r2SCAN run on ScAsO3 (R3m, #160) finished: specific heat capacity at constant volume c_V (T = 298 K) = 0.565 J/(g K)
HSE06 run on La2MgIrO6 (R-3, #148) finished: optical dielectric constant = 4.95, optical index n = 2.22, birefringence Δn = 0.046, below-gap reflectance = 0.144
r2SCAN run on BaCu3O4 (Cmmm, #65), at T = 600 K finished: lattice contribution to the thermal conductivity parallel to a = 3.8 W/m·K, lattice thermal conductivity along [010] = 3.4 W/m·K, κ_L along c = 1.3 W/m·K
r2SCAN run on Sr2Fe3O3S2 (Pbam, #55) finished: convex hull distance ΔE_hull = 74 meV per atom, E_coh = 4.97 eV per atom, D_calc = 5.08 g/cc
r2SCAN + spin-orbit coupling run on Ag2HgSiTe2Se2 (C2), holes (remark: The undoped crystal's own electrons and holes change the coefficient by 10 μV/K or more up to 10¹⁸ per cm³ at 600 K and up to 10¹⁹ at 900 K, and the second set's often at heavier doping and lower temperature too. Those values, of which some even have their sign reversed, hang on the gap, and on giving electrons and holes the same relaxation time. r2SCAN usually makes a gap too narrow. HSE06 gives these bands a gap of 0.88 eV) finished: absolute Seebeck coefficient S(T = 900 K) at doping level N = 1e+18 cm⁻³ = -150 μV K⁻¹, absolute Seebeck coefficient S(T = 900 K) at doping level N = 1e+19 cm⁻³ = 343 μV K⁻¹, absolute Seebeck coefficient S(T = 900 K) at doping level N = 1e+20 cm⁻³ = 316 μV K⁻¹, absolute Seebeck coefficient S(T = 900 K) at doping level N = 1e+21 cm⁻³ = 143 μV K⁻¹
r2SCAN run on SrAlON (Pca21) (remark: signs depend on the cell's orientation) finished: second-order nonlinear coefficient d33 = 3.57 pm/V, second-order nonlinear coefficient d32 = -1.37 pm/V, second-order nonlinear coefficient d31 = -0.82 pm/V
r2SCAN run on CrON (C2/m, #12), at T = 300 K finished: a-axis lattice thermal conductivity of a single 100 nm grain = 21 W/m·K, intragrain lattice thermal conductivity along b for a grain size of 100 nm = 20 W/m·K, κ_L along c in a single 100 nm grain = 24 W/m·K
r2SCAN run on Ba2V2O7 (P-1) finished: strongest IR peak position = 790 1/cm, integrated intensity of the strongest infrared absorption band = 1403 km/mol, IR intensity summed over all modes = 9167 km/mol, maximum polar-mode LO frequency ω_LO = 974 1/cm
r2SCAN + spin-orbit coupling run on KPrPdO3 (C2/m, #12), p-type conduction (remark: The undoped crystal's own electrons and holes change the coefficient by 10 μV/K or more up to 10¹⁸ per cm³ at 600 K and up to 10²⁰ at 900 K, and the second set's often at heavier doping and lower temperature too. Those values, of which some even have their sign reversed, hang on the gap, and on giving electrons and holes the same relaxation time. r2SCAN usually makes a gap too narrow. In the DFT code and without spin-orbit coupling, HSE06 gives these bands a gap of 2.33 eV) finished: absolute Seebeck coefficient S(T = 300 K) at doping level N = 1e+18 cm⁻³ = 760 μV K⁻¹, absolute Seebeck coefficient S(T = 300 K) at doping level N = 1e+19 cm⁻³ = 562 μV K⁻¹, absolute Seebeck coefficient S(T = 300 K) at doping level N = 1e+20 cm⁻³ = 364 μV K⁻¹, absolute Seebeck coefficient S(T = 300 K) at doping level N = 1e+21 cm⁻³ = 168 μV K⁻¹
r2SCAN run on Ti4C3O (Cmmm, #65) finished: temperature coefficient of resistance (TCR) at 300 K = 0.50 % per K, electrical resistivity at 77 K = 0.75 uOhm cm, resistivity of a 8 nm nanowire along the most favorable of the three axes at 300 K = 22 uOhm cm, current-weighted MFP at 300 K = 7.9 nm, Drude lifetime τ_D at T = 300 K = 13 fs, electronic heat conductivity λ_e at 300 K by the Wiedemann–Franz–Lorenz law = 45 W/m·K
r2SCAN run on Gd2GeO5 (P21/c, #14) finished: average second-order on-site IFC of Gd atoms = 213 N/m, average second-order on-site IFC of Ge atoms = 587 N/m, average second-order on-site IFC of O atoms = 215 N/m
r2SCAN+U run on Mn(PO4)F (P-1, #2) finished: highest lattice vibrational frequency = 1152 1/cm, centroid of the phonon DOS = 487 1/cm, first-moment Debye temperature = 933 K, widest gap in the phonon density of states = 284 1/cm, zero-point energy = 90.5 meV per atom, specific heat capacity at constant volume c_V (T = 298 K) = 0.677 J/(g K)
r2SCAN run on alpha-lithium amide finished: Raman shift of the strongest line = 3429 1/cm, percentage share of the strongest Raman line in the spectrum's area = 36, Raman efficiency of the strongest peak = 190 ×10⁻⁹ per cm per sr, Raman scattering efficiency dS/dΩ summed over all modes = 530 ×10⁻⁹ per cm per sr, mean ε_∞ = 2.60
r2SCAN run on CaIn2F8 (C2/m, #12), at T = 300 K finished: upper cut-off frequency enclosing 50% of the integrated spectral thermal conductivity κ(ω) = 49 1/cm, upper cut-off frequency enclosing 90% of the integrated spectral thermal conductivity κ(ω) = 196 1/cm
HSE06 + spin-orbit coupling run on Be2TeSe (P-4m2), holes finished: maximum PF/τ at 300 K with a Seebeck coefficient of at least 100 μV/K in magnitude = 3.6 ×10¹⁰ W/(m K² s), maximum PF/τ at 600 K with a Seebeck coefficient of at least 100 μV/K in magnitude = 19 ×10¹⁰ W/(m K² s), maximum PF/τ at 900 K with a Seebeck coefficient of at least 100 μV/K in magnitude = 41 ×10¹⁰ W/(m K² s)
HSE06 + spin-orbit coupling run on ordered CuGa0.5Al0.5Te2 (I-42m, #121), n-type conduction finished: maximum PF/τ at 600 K with a Seebeck coefficient of at least 100 μV/K in magnitude = 14 ×10¹⁰ W/(m K² s), maximum PF/τ at 900 K with a Seebeck coefficient of at least 100 μV/K in magnitude = 27 ×10¹⁰ W/(m K² s)